Calculated properties

With WC, we obtain for ScInN2 (space group P3m1) an electron effective mass m* of 0.20 mₑ.